First-principles data

NiTe2 (Pnnm) by DFT-PBEsol -> formation enthalpy -0.2 eV per atom; vs measured: NiTe2 (P-3m1): formation enthalpy = -21 kcal/mol (298 K)
In5NP2As2 (#160), -1.6% (0001) biaxial strain by DFT-r2SCAN -> lattice parameter a 4.045 Å, c-axis length 51.06 Å, D_calc 5.508 g/cm³, mean nearest-neighbour distance 2.447 Å, shortest As–neighbor distance in the first coordination shell 2.565 Å, longest As bond length in the first coordination shell 2.624 Å
Na2YAgI6 (#146) by DFT-PBEsol -> bulk modulus B0 11 GPa
Ga4CN2O (#121) by mBEEF -> theoretical band gap 1.9 eV
SrMgCu2Ga2 (#164) by PET-OMAD-S (machine-learned potential) -> formation enthalpy -0.3 eV per atom
ScZnAsO (#166) by DFT-r2SCAN -> harmonic mean of the directional hole effective masses 0.292 m_e
MgNbPt2 (#123) by DFT-PBEsol (remark: without LO-TO splitting) -> highest phonon wavenumber at q = 0 (without LO–TO splitting) 300 cm-1
K2RbTlI4 (#10) by DFT-PBEsol (remark: without LO-TO splitting) -> highest phonon wavenumber at q = 0 (without LO–TO splitting) 116 cm-1